DFT results

1. Sn3HgCs2S8 in No. 19: BEEF-vdW heat of formation -0.64 eV/atom